With PBEsol, we obtain for tetragonal Ag2CuCoPb4N2 (I4/mmm) a bulk modulus of 80 GPa.